First-principles data

With PBEsol ΔSCF on r2SCAN+rVV10 geometries, we obtain for a surface In atom (bonded to 5 O, and to F of the adsorbate; 1.7 Å below the adsorbate-free surface's top heavy atom) beside reacted HF (split into F (on In) and H (on O)) on bixbyite (Ia-3) In₂O₃ with a hydroxylated (111) face carrying bridging OH at an areal density of 3.4 nm⁻² (adsorbate coverage of 0.56 per nm²) (remark: its lab check passed, but had no case like this; other products may be lower) an indium 3d5/2 core-electron binding energy shift (ΔCEBE) from the same level in the substrate of 0.41 eV.